First-principles data

iron scandium chloride (FeSc4Cl5) (P42/nnm)
functional: r2SCAN meta-GGA
calculated energy gap: 0.62 eV

CsPaUO6 (Imma)
functional: HSE06 hybrid DFT
calculated energy gap: 3.86 eV

Ca2LuSbO6 (R-3)
functional: HSE06 hybrid DFT
calculated energy gap: 5.59 eV

barium titanium oxide (Ba3Ti2O7) (I4/mmm)
functional: HSE06 hybrid DFT
calculated energy gap: 3.39 eV